orthorhombic MoNbPd2Si2 (Pmn2_1), neutral V_Pd defect (site 1 of 2), periodic cell with 24 atoms | DFT (PBE) | D(E) averaged from about 0.4 eV below to about 0.4 eV above E_F 0.541 states/eV per atom
orthorhombic GeNbSiTi (Pmmn) | PET-OMat-S (machine-learned potential) | compression modulus 140 GPa
hexagonal CrMo2N6Ti3 (P-6) | AM05 (remark: doubtful: it includes the strain energy of another functional's geometry) | ΔH_f -1.2 eV/atom
1T-PtSe2 (P-3m1), sheet, 2 layers | PBE+D3(BJ) | energy of cleavage 0.7 J m-2
hexagonal CSi5 (P-6m2) | DFT (PBEsol) | D(E) averaged from about 0.4 eV below to about 0.4 eV above E_F 0.153 states/eV per atom
trigonal AlAs2In2Sb (P3m1) | HSE06 hybrid DFT | calculated band-gap energy 0.7 eV
2H-CSi (10-10), hydrogen-terminated film, 5.3 Å thick | PBE0@PBE | ionization energy 6.1 eV
orthorhombic CoNiSi4 (Pmmn) | r2SCAN meta-GGA | D(E) averaged from about 0.4 eV below to about 0.4 eV above E_F 0.180 states/eV per atom
HfNi5 (F-43m), Pt substituting for Ni (6-fold site), 1 in 20 | DFT (PBE) | energy of substitution -0.3 eV
tetragonal LiMnO4P (100) (I-4), t_film = 9.7 Å | DFT-LDA | largest atomic spin magnetic moment 4.560 μB
tetragonal ordered Sc0.5Al0.5N (110) (P4/mmm), t_film = 19.3 Å | DFT-LDA | electron affinity χ 3.0 eV
cubic perovskite BaMoO3 (Pm-3m), neutral Ba vacancy, 40-atom cell, from the pure elements | r2SCAN meta-GGA (remark: doubtful: the cell's symmetry or starting geometry may have kept it from a lower structure) | energy of formation 4.0 eV
SiTi, (010) surface slab, around 8 angstroms thick, outermost titanium swapped out for tungsten | DFT (PBE) | D(E) averaged from about 0.2 eV below to about 0.2 eV above E_F 0.679 states/eV per atom
B1 InN (110), t_film = 11.5 Å | DFT (PBEsol) | E_vac − E_F 4.5 eV
trigonal GaInSeTe (P3m1), two-dimensional crystal, N = 2 layers | PBE+D3 | conduction-band effective mass 0.13 mₑ
rhombohedral C5PbSi4 (R3m), neutral V_Si defect (site 4 of 4), periodic cell with 30 atoms | HSE06 hybrid DFT | total spin moment m_s of the cell 2 μB | largest atomic spin magnetic moment 0.376 μB
Hf3TiN4 (P-1), V substituting for Hf (site 2 of 2), under +1.5% of biaxial strain in the (010) plane ({110} on the underlying cubic axes), 1 in 12 | HSE03 (remark: doubtful) | total spin moment m_s of the cell 1.325 μB
orthorhombic MoSi6W2 (001) (C222), t_film = 13.2 Å | DFT-LDA (remark: doubtful: it includes the strain energy of another functional's geometry) | surface energy per unit area 2.3 J m-2
cubic BaO3Ru | MACE-MPA-0 (machine-learned potential) | Voigt–Reuss–Hill shear modulus 60.94 GPa | Young's modulus (Voigt–Reuss–Hill average) 162.0 GPa | C11 218.3 GPa | C12 128.3 GPa | C44 74.66 GPa | Hill-averaged Poisson ratio 0.329
rhombohedral Al4Cu2Ni (R3m), neutral Ni_Al defect (site 2 of 4), periodic cell with 28 atoms | DFT (PBE) (remark: doubtful: the cell, or its vacuum, may be too small for this result) | mean outward displacement of first-shell atoms from the defect site -0.046 angstrom
rhombohedral GeSSeSn (11-20) (R3m), t_film = 6.0 Å | DFT-LDA | electron affinity χ 4.3 eV
trigonal Ge2SeSnTe2 (P3m1) | GLLB-SC (remark: doubtful) | hole eff. mass (directional harmonic avg.) 0.207 mₑ
monoclinic Cu7InO4 (C2/m), neutral Cu_i defect, 24-atom cell, μ_i = μ_i(pure element) | r2SCAN meta-GGA (remark: doubtful: it includes the strain energy of another functional's geometry) | energy of formation 1.2 eV
Sn2HfGe3Si2O16 (Pmm2) | MACE-MPA-0 (machine-learned potential) | average volume per atom 10 Å^3/atom